- monoclinic PdBr3 (C2/m), ultrathin sheet, 1 ML: TASK work function 5.8 eV